With r2SCAN+rVV10, we obtain for BiAlS3 [Ama2, No. 40] an average Bader volume of Bi of 22.4 Å³, an average Bader volume of Al of 5.5 Å³ and an average Bader volume of S of 33.5 Å³.
Calculations on Pt3Zn10 [Cm, No. 8] with DFT (r2SCAN) yield an average Bader volume of Pt of 20.0 Å³ and an average Bader volume of Zn of 12.6 Å³.